At the r2SCAN meta-GGA level, Sc2B (No. 187) (remark: the magnetic order is undecided) shows a magnetic moment of 0.33 μ_B/atom.